DFT results

We ran PBEsol+D3(BJ) on LiRbGeF$_{6}$ (P312) and found that its conduction-band effective mass is 0.77 m_0.

We ran TASK on Cd2SnZn2Te5 (Imm2) and found that its conduction-band effective mass is 0.29 m_0.

When ordered In$_{0.2}$Ga$_{0.8}$Sb (I$\bar{4}$) is calculated with r2SCAN+rVV10, the conduction-band effective mass is 0.02 m_0.

When CsInTe2 (C2) is calculated with GGA-PBEsol, the conduction-band effective mass is 0.94 m_0.

When Sn$_{2}$Li$_{4}$Se$_{3}$STe$_{2}$ (P1) is calculated with HSE, the conduction-band effective mass is 0.54 m_0.

When CaLiSeCl (R3m) is calculated with TASK (remark: doubtful), the conduction-band effective mass is 3.44 m_0.

We ran r²SCAN on MgCdZn2TeS3 (Cm) and found that its conduction-band effective mass is 0.19 m_0.

When CdK$_{2}$GeS$_{4}$ (C2) is calculated with r2SCAN+D3(BJ), the conduction-band effective mass is 0.37 m_0.

When Sn$_{4}$SrS$_{5}$ (Immm) is calculated with r²SCAN, the conduction-band effective mass is 0.18 m_0.

When ordered KSe$_{0.25}$S$_{0.75}$ (P3m1) is calculated with r²SCAN, the conduction-band effective mass is 0.63 m_0.

We ran GGA-PBEsol on Mg$_{2}$SiTeSe$_{3}$ (Cm) and found that its conduction-band effective mass is 0.76 m_0.

We ran GGA-PBEsol on Na$_{6}$OTe$_{2}$ (P$\bar{3}$m1) and found that its conduction-band effective mass is 0.18 m_0.